Calculations on WBi (space group P3m1) with r2SCAN+rVV10 yield a net magnetic moment μ of 0.00 μB per atom.

With r2SCAN+U, we obtain for orthorhombic perovskite CeMnO₃ (remark: the magnetic order is undecided) a largest atomic magnetic moment of 3.57 μB, a volume magnetization μ_0M of 0.95 T, a magnitude of the spin polarization at the Fermi level of 100 % and an energy change from FM to the most stable non-FM ordering of 1 meV per magnetic atom.

Calculations on the (01-11) surface of FeCoAl3 (space group P3m1) with r2SCAN yield a surface energy of 1.76 J/m².

Calculations on the (1 0 0) TaWNi₆ surface (space group Pmm2) (NSP calculation) with r2SCAN yield a surface energy of 2.58 J/m².